Computed values

Within r2SCAN+rVV10, the reaction O-H* + ZnEt2 → O-ZnEt* + C2H6 (first ligand exchange) on OH/H-terminated Ge(100)-(2×1), one of each per dimer, with all OH groups on the same side of the dimer row (cell cross-section 1.28 nm² parallel to the surface) is found to have a d(H–C) at the TS (bond formed) of 1.44 Å, a d(Zn–O) at the TS (bond formed) of 2.23 Å, a TS bond length of the O–H bond that is cleaved of 1.21 Å, a TS bond length of the Zn–C bond that is cleaved of 2.14 Å and a lower bound on the magnitude of the imaginary frequency at the transition state of 1165 cm⁻¹.

Within r2SCAN+rVV10, the reaction O-H* + LaCp3 → O-La(C5H5)2* + CpH (first ligand exchange) on hydroxylated α-phase Al2O3(0001) at 15.3 bridging OH per nm² (calculated in a cell of 1.37 square nanometers) is found to have a TS bond length of the new H-C bond of 1.35 Å, a TS bond length of the new La-O bond of 2.57 Å, a TS bond length of the scissile O-H bond of 1.36 Å, a La-C distance at the transition state (a bond that the reaction breaks, shortest of 5) of 2.83 Å, a La-C distance at the transition state (a bond that the reaction breaks, longest of 5) of 4.05 Å and a transition-state ν_imag (lower bound) of 1091 cm⁻¹.

Within r2SCAN+rVV10, the reaction RuCp2 → C10H9Ru* + H* (dissociative adsorption) on clean Ir(111) (cell cross-section 1.02 nm² parallel to the surface) (remark: the saddle may be that of another motion) is found to have a TS bond length of the H–C bond that is cleaved of 1.11 Å and a lower bound on the magnitude of the imaginary frequency at the transition state of 42 cm⁻¹.